ordered In$_{0.5}$Al$_{0.5}$N (Pna2$_1$, orthorhombic)
functional: DFT-PBEsol
formation energy: -0.7 eV per atom

AuGaBrI3 (P1), sheet, 1 layer
functional: rev-vdW-DF2
formation energy: -0.5 eV per atom

AgScCs$_2$F$_6$ (Fm$\bar{3}$m, cubic)
functional: DFT-HSE06
formation energy: -3.1 eV per atom

Al$_5$Fe$_6$Mn (Cmmm, orthorhombic)
functional: SevenNet-l3i5 (machine-learned potential)
formation energy: -0.3 eV per atom